amorphous Al2O3 with 7.2 OH per 100 Å² of surface, reaction O-H* + Mo(NMe2)4 → O-Mo(NMe2)3* + HNMe2 (Mo(NMe2)4 = tetrakis(dimethylamido)molybdenum) at a full inhibitor layer of acetylacetone (enol) (bound by Hacac + OH* → C5H7O2* + H2O; 3.6 per nm²), A = 1.11 nm², P = 10 Pa by transition-state theory on rev-vdW-DF2//r²SCAN+rVV10 (remark: not checked against measurements; a surface atom is drawn up, over an unknown barrier; an unconfirmed saddle; one patch of a glass that a learned potential made; the slab has a lower form; with estimated vibrations) → Arrhenius activation energy of the reaction from the adsorbed state at 250 °C 3.15 eV, log10 of the rate constant from the adsorbed state in s⁻¹ at 250 °C -20.9, log10(k_rev/s⁻¹) at 250 °C 5.2, log10 of the reaction probability per surface collision at 250 °C -35.0
amorphous Si3N4 with 4.3 NH2 and 4.3 NH per nm², reaction N-H* + RuCp2 → N-Ru(C5H5)* + CpH (RuCp2 = bis(cyclopentadienyl)ruthenium) at a full inhibitor layer of acetylacetone (enol) (bound by Hacac + NH2* → C5H7O2* + NH3; 3.4 per nm²), 1.16 nm² cell, gas at 10 Pa by transition-state theory on optB88-vdW//r²SCAN+rVV10 (remark: not checked against measurements; from a constrained structure, not a true saddle; its edge-sharing tetrahedra may be unusually reactive; one patch of a glass that a learned potential made; the slab has a lower form; with estimated vibrations) → Arrhenius activation energy of the reaction from the adsorbed state at 250 °C 6.13 eV, log10 of the rate constant from the adsorbed state in s⁻¹ at 250 °C -47.3, log10 of the reaction probability per surface collision at 250 °C -57.2
amorphous SiO2 with 4.1 OH per 100 Å² of surface, reaction [C8H17O3P]H* + RuO4 → [C8H17O3P]ORuO2(OH)* at a full inhibitor layer of octylphosphonic acid (bound by OctPO3H2 + OH* → PC8H18O3* + H2O; 4.1 per nm²), less one molecule per cell,, A = 1.45 nm², P = 10 Pa by transition-state theory on optB88-vdW//r²SCAN+rVV10 (remark: not checked against measurements; an unconfirmed saddle; one patch of a glass that a learned potential made; the reference layer relaxed to a lower form; the slab has a lower form; with estimated vibrations) → Arrhenius activation energy of the reaction from the adsorbed state at 250 °C 1.15 eV, log10 of the rate constant from the adsorbed state in s⁻¹ at 250 °C 1.0, log10(k_rev/s⁻¹) at 250 °C -1.7, log10 of the reaction probability per surface collision at 250 °C -9.8
pristine W(110), reaction [S]* + Mo(NMe2)4 → NMe2* + [S]Mo(NMe2)3* (Mo(NMe2)4 = tetrakis(dimethylamido)molybdenum) at a full inhibitor layer of butanethiol (bound by BuSH → C4H9* + S* + ½ H2; 2.7 per nm²), A = 1.48 nm², P = 10 Pa by transition-state theory on rev-vdW-DF2//r²SCAN+rVV10 (remark: not checked against measurements; from a constrained structure, not a true saddle; the top may be a constrained point on the way into the layer; with estimated vibrations) → Arrhenius activation energy of the reaction from the adsorbed state at 250 °C 0.95 eV, log10 of the rate constant from the adsorbed state in s⁻¹ at 250 °C 2.9, log10(k_rev/s⁻¹) at 250 °C 8.4, log10 of the gross forward rate per site in s⁻¹ at 250 °C, not corrected for the reverse reaction -4.2